First-principles data

* monoclinic zirconium triselenide (space group P2₁/m), 2D form, 1L nanosheet: optB86b-vdW ionization potential 5.34 eV